Calculated properties

- amorphous GeO2, one H2 molecule, at one cell's lowest site, centred 3.01 Å from the nearest atom of the undisturbed glass, closest contact H to O 2.75 Å: r2SCAN+rVV10 (remark: not checked against measurements; a learned potential made the glass) incorporation energy E_inc (free-gas reference, negative means bound) -0.16 eV, E_sol(with ZPE) − E_sol(without ZPE) 0.06 eV
- PtAl2 in Fm-3m, Zr on Pt's site: PBEsol on r2SCAN geometries (remark: not checked against measurements) solution energy of Zr relative to bulk Zr and bulk Pt 4.30 eV
- TaN in P-62m, Zn on the N site, chemical-potential range limited by precipitation of the pure elements or by vacancies forming spontaneously, without other compounds as competing phases: optB86b-vdW on r2SCAN geometries (remark: not checked against measurements; may not be converged with the cell's size) Zn impurity formation energy in the Ta-rich limit, referenced to bulk Zn 5.31 eV, Zn impurity formation energy in the N-rich limit, referenced to bulk Zn 7.99 eV
- IrSi in Pnma, Sb on the Si site, chemical-potential range limited by precipitation of the pure elements or by vacancies forming spontaneously, without other compounds as competing phases: optB86b-vdW on r2SCAN geometries (remark: not checked against measurements) Sb impurity formation energy in the Ir-rich limit, referenced to bulk Sb 0.09 eV, Sb impurity formation energy in the Si-rich limit, referenced to bulk Sb 1.38 eV
- WN in Pm-3m, bound Cl–vacancy pair, with the vacancy on the W site,, Cl at W vacancy, 3 W and 7 N neighbours, host N displaced off lattice sites, vacancy formation included, Cl from HCl releasing H₂, elemental W reference: PBEsol on rescaled r2SCAN geometries (remark: not checked against measurements) solution energy without ZPE correction 4.37 eV, solution energy with zero-point vibrational energy (ZPVE) evaluated at the r2SCAN level 4.38 eV
- ZrSi2 in Cmcm, C trapped at a vacancy of Zr, C next to 3 Si and 1 Zr, including the vacancy's formation, C taken from diamond, removed Zr referred to the pure element: r²SCAN (remark: not checked against measurements) solution energy without ZPE correction 5.11 eV
- TaC in Fm-3m, Rh on the C site: optB86b-vdW on r2SCAN geometries (remark: not checked against measurements) dissolution energy of Rh with bulk Rh and diamond as reference states 4.03 eV
- Nb2N in P-31m, interstitial Cr: PBEsol on r2SCAN geometries (remark: not checked against measurements; it pushes an atom of N off its site) heat of solution of Cr from bulk chromium 5.35 eV
- TiC in Fm-3m, Rh on the C site, chemical-potential range limited by precipitation of the pure elements or by vacancies forming spontaneously, without other compounds as competing phases: PBEsol on r2SCAN geometries (remark: not checked against measurements) Rh impurity formation energy in the Ti-rich limit, referenced to bulk Rh 4.40 eV, Rh impurity formation energy in the C-rich limit, referenced to bulk Rh 5.07 eV
- Ir_i in amorphous Hf₂Si₂O₅N₂, +1 charge state, Fermi level at the middle of the gap, averaged over supercells using the most stable site in each: r2SCAN+rVV10 on r2SCAN geometries (remark: not checked against measurements; a learned potential made the glass) insertion energy relative to bulk Ir 2.85 eV, E_sol (ref. free Ir atom) -4.73 eV
- W₂C in P-31m, In on the C site, most stable of the symmetry-inequivalent sites, chemical-potential limits from the pure elements or the onset of spontaneous vacancies, other compounds neglected: optB86b-vdW on r2SCAN geometries (remark: not checked against measurements) In impurity formation energy in the W-rich limit, referenced to bulk In 7.18 eV, In impurity formation energy in the C-rich limit, referenced to bulk In 7.34 eV
- Ta₄N₅ in I4/m, Sn on the Ta site, chemical-potential range limited by precipitation of the pure elements or by vacancies forming spontaneously, without other compounds as competing phases: RPBE on r2SCAN geometries (remark: not checked against measurements) Sn impurity formation energy in the Ta-rich limit, referenced to bulk Sn 5.17 eV, Sn impurity formation energy in the N-rich limit, referenced to bulk Sn 3.41 eV
- BSG (Si₃₀B₈O₇₂, B:Si = 4:15), one HF molecule, deepest energy well in a single cell, centered 2.59 Å from the closest atom of the undisturbed matrix, with a closest contact of 1.69 Å between H and O: rev-vdW-DF2 on r2SCAN+rVV10 geometries (remark: not checked against measurements; the glass is a bond-switching model) incorporation energy E_inc (free-gas reference, negative means bound) -0.48 eV
- amorphous SiO₂ (densified) containing one interstitial Ir atom, +1 charge state, Fermi level at the middle of the gap, averaged over supercells using the most stable site in each: DD-PBE0 on r2SCAN geometries (remark: not checked against measurements; the glass is a bond-switching model) E_sol (ref. free Ir atom) -1.07 eV
- Rh_i in amorphous CaMgSi₂O₆, +3 charge state, Fermi level at the middle of the gap, averaged over supercells using the most stable site in each: PBEsol on r2SCAN geometries (remark: not checked against measurements; a learned potential made the glass) insertion energy relative to bulk Rh 4.05 eV, E_sol (ref. free Rh atom) -2.62 eV
- TiN in Fm-3m, Ga on Ti's site: optB86b-vdW on r2SCAN geometries (remark: not checked against measurements) solution energy of Ga relative to bulk Ga and bulk Ti 4.44 eV
- Al in Fm-3m, bound vacancy–sulfur pair, S coordinated by 9 Al, vacancy formation energy included, S referenced to gas-phase S₂: r2SCAN+rVV10 on rescaled r2SCAN geometries (remark: not checked against measurements) solution energy without ZPE correction 0.02 eV, solution energy with zero-point vibrational energy (ZPVE) evaluated at the r2SCAN level 0.03 eV
- AlRh in Pm-3m, Mn on the Al site: r²SCAN (remark: not checked against measurements) solution energy of Mn relative to bulk Mn and bulk Al 0.92 eV
- RhSi in Pnma, Ge on the Rh site: optB86b-vdW on r2SCAN geometries (remark: not checked against measurements) solution energy of Ge relative to bulk Ge and bulk Rh 2.93 eV
- NbSi2 in P6222, Zn on Si's site: optB86b-vdW on r2SCAN geometries (remark: not checked against measurements) solution energy of Zn relative to bulk Zn and bulk Si 0.83 eV
- Ti₅Si₃ in P6₃/mcm, bound C–vacancy pair, with the vacancy on the Si site,, C coordinated by 6 Ti, vacancy formation energy included, referenced to diamond and elemental Si: PBEsol on rescaled r2SCAN geometries (remark: not checked against measurements) solution energy without ZPE correction 1.94 eV
- atomic Ge incorporated interstitially in silicon-rich a-SiN:H ([H] = 13 at.%), +2 charge state, Fermi level at the middle of the gap, averaged over supercells using the most stable site in each: HSE06 on r2SCAN geometries (remark: not checked against measurements; the glass is a bond-switching model) E_sol (ref. free Ge atom) -0.33 eV
- Nb₂O₅ in non-crystalline form, one H2O molecule, deepest energy well in a single cell, centered 2.34 Å from the closest atom of the undisturbed matrix, with a closest contact of 1.72 Å between H and O: r2SCAN+rVV10 (remark: not checked against measurements; a learned potential made the glass; for the intact gas, which may also react with the glass) incorporation energy E_inc (free-gas reference, negative means bound) -1.32 eV, E_sol(with ZPE) − E_sol(without ZPE) 0.11 eV
- MoP in P-6m2, Y on Mo's site: PBEsol on r2SCAN geometries (remark: not checked against measurements) solution energy of Y relative to bulk Y and bulk Mo 0.59 eV
- HfB₂ in P6/mmm, bound O–vacancy pair, with the vacancy on the Hf site,, oxygen absorbed from gaseous O₂ at a site bordered by 1 B, counting the cost of creating the vacancy by moving one Hf to its elemental phase: PBEsol on rescaled r2SCAN geometries (remark: not checked against measurements) solution energy without ZPE correction 5.05 eV, solution energy with zero-point vibrational energy (ZPVE) evaluated at the r2SCAN level 5.10 eV
- an extra Fe atom in amorphous HfO2, charge +2, Fermi level at mid-gap, mean over cells' lowest sites: r2SCAN+rVV10 on r2SCAN geometries (remark: not checked against measurements; a learned potential made the glass; the glass settled further in some cells) insertion energy relative to bulk Fe 0.28 eV, E_sol (ref. free Fe atom) -4.61 eV
- W in Pm-3n, Si at an interstitial site: r²SCAN (remark: not checked against measurements) heat of solution of Si from bulk silicon 5.31 eV
- an extra Mo atom in amorphous Ta3N5, charge +5, Fermi level at mid-gap, mean over cells' lowest sites: PBEsol on r2SCAN geometries (remark: not checked against measurements; a learned potential made the glass) insertion energy relative to bulk Mo -2.62 eV, E_sol (ref. free Mo atom) -9.73 eV
- Rh_i in amorphous Al₂SiO₅, charge state 0, ground-state site in each structural model, averaged over models: DD-PBE0 on r2SCAN geometries (remark: not checked against measurements; a learned potential made the glass) E_sol (ref. free Rh atom) -1.60 eV
- ZrC in Fm-3m, Mo on the Zr site: optB86b-vdW on r2SCAN geometries (remark: not checked against measurements) solution energy of Mo relative to bulk Mo and bulk Zr 1.95 eV
- WSi₂ in I4/mmm, Re on the W site, chemical-potential range limited by precipitation of the pure elements or by vacancies forming spontaneously, without other compounds as competing phases: optB86b-vdW on r2SCAN geometries (remark: not checked against measurements; may not be converged with the cell's size) Re impurity formation energy in the W-rich limit, referenced to bulk Re 0.12 eV, Re impurity formation energy in the Si-rich limit, referenced to bulk Re -0.81 eV
- Mo₃Si in Pm-3n, Pd on the Mo site: optB86b-vdW on r2SCAN geometries (remark: not checked against measurements) solution energy of Pd relative to bulk Pd and bulk Mo 1.39 eV